DFT results

* Yb2PdWO6 (space group C2/m): r²SCAN+U Vzz at the W nucleus -23.0 ×10²¹ V/m², electric field gradient asymmetry η at the tungsten nucleus 0.50
* Cr3RhIr2 (space group Imma): r2SCAN meta-GGA Vzz at the Rh nucleus 3.51 ×10²¹ V/m², electric field gradient asymmetry η at the rhodium nucleus 0.00
* CaHgAl2Br8 (space group R-3): r²SCAN+rVV10 Vzz at the Ca nucleus -0.12 ×10²¹ V/m², electric field gradient asymmetry η at the calcium nucleus 0.00, Ca quadrupolar coupling constant CQ (absolute value) 0.118 MHz, Ca NQR frequency ν_NQR (highest line) 0.025 MHz, Vzz at the Al nucleus -1.95 ×10²¹ V/m², electric field gradient asymmetry η at the aluminum nucleus 0.00
* Zr3NiIr2Zn2Al (space group Amm2): r2SCAN meta-GGA Vzz at the Ni nucleus 2.61 ×10²¹ V/m², electric field gradient asymmetry η at the nickel nucleus 0.70, Ni quadrupolar coupling constant CQ (absolute value) 10.2 MHz, Ni NQR frequency ν_NQR (highest line) 5.51 MHz, Vzz at the Zn nucleus 1.66 ×10²¹ V/m², electric field gradient asymmetry η at the zinc nucleus 0.41
* CaSc2S4 (space group Cmcm): r2SCAN meta-GGA Vzz at the Ca nucleus 2.77 ×10²¹ V/m², electric field gradient asymmetry η at the calcium nucleus 0.28, Ca quadrupolar coupling constant CQ (absolute value) 2.74 MHz, Ca NQR frequency ν_NQR (highest line) 0.582 MHz, Vzz at the Sc nucleus -2.06 ×10²¹ V/m², electric field gradient asymmetry η at the scandium nucleus 0.29
* ScHfZrRh (space group P4mm): r2SCAN meta-GGA Vzz at the Sc nucleus 0.31 ×10²¹ V/m², electric field gradient asymmetry η at the scandium nucleus 0.00, Sc quadrupolar coupling constant CQ (absolute value) 1.67 MHz, Sc NQR frequency ν_NQR (highest line) 0.359 MHz, Vzz at the Hf nucleus 3.36 ×10²¹ V/m², electric field gradient asymmetry η at the hafnium nucleus 0.00
* Sr2CaCu4O8 (space group Cmmm): r2SCAN meta-GGA Vzz at the Sr nucleus 4.12 ×10²¹ V/m², electric field gradient asymmetry η at the strontium nucleus 0.49, Sr quadrupolar coupling constant CQ (absolute value) 30.4 MHz, Sr NQR frequency ν_NQR (highest line) 4.97 MHz, Vzz at the Ca nucleus -2.12 ×10²¹ V/m², electric field gradient asymmetry η at the calcium nucleus 0.08
* LiAg2YBr6 (space group R-3): r²SCAN+rVV10 Vzz at the Y nucleus -0.78 ×10²¹ V/m², electric field gradient asymmetry η at the yttrium nucleus 0.00, Vzz at the Br nucleus -5.65 ×10²¹ V/m², electric field gradient asymmetry η at the bromine nucleus 0.84, Br quadrupolar coupling constant CQ (absolute value) 42.2 MHz, Br NQR frequency ν_NQR (highest line) 23.4 MHz
* K2CrPN4 (space group I-4): r2SCAN meta-GGA Vzz at the N nucleus 2.33 ×10²¹ V/m², electric field gradient asymmetry η at the nitrogen nucleus 0.38, N quadrupolar coupling constant CQ (absolute value) 1.15 MHz, N NQR frequency ν_NQR (highest line) 0.971 MHz
* Cs4MnSb2Br12 (space group R-3m): r²SCAN+U+rVV10 Vzz at the Mn nucleus -0.189 ×10²¹ V/m², electric field gradient asymmetry η at the manganese nucleus 0.03, Mn quadrupolar coupling constant CQ (absolute value) 1.51 MHz, Mn NQR frequency ν_NQR (highest line) 0.452 MHz, Vzz at the Sb nucleus -5.71 ×10²¹ V/m², electric field gradient asymmetry η at the antimony nucleus 0.02
* K2MgB4N4H20 (space group I4_1/a): r2SCAN meta-GGA Vzz at the K nucleus -1.84 ×10²¹ V/m², electric field gradient asymmetry η at the potassium nucleus 0.96, K quadrupolar coupling constant CQ (absolute value) 2.68 MHz, K NQR frequency ν_NQR (highest line) 1.53 MHz, Vzz at the Mg nucleus -0.70 ×10²¹ V/m², electric field gradient asymmetry η at the magnesium nucleus 0.00
* Rh3GeB (space group P4/mbm): r2SCAN meta-GGA Vzz at the Ge nucleus 16.0 ×10²¹ V/m², electric field gradient asymmetry η at the germanium nucleus 0.25, Ge quadrupolar coupling constant CQ (absolute value) 75.9 MHz, Ge NQR frequency ν_NQR (highest line) 12.6 MHz, Vzz at the B nucleus 0.13 ×10²¹ V/m², electric field gradient asymmetry η at the boron nucleus 0.00